| compound | system | theory | remark | mean length of the Al atom's bonds to the host (in the second atomic layer) [Å] | mean length of the Al atom's bonds to the host (in the fourth atomic layer (between the dimer rows)) [Å] | mean length of the Al atom's bonds to the host (in the ninth atomic layer) [Å] |
|---|---|---|---|---|---|---|
| H-covered Si(001)-2×1 | neutral Al atom on Si's site, 2.36 nm² cell | r2SCAN+rVV10 | a state is metallic, and so sensitive to the k-mesh | 2.46 | 2.44 | 2.42 |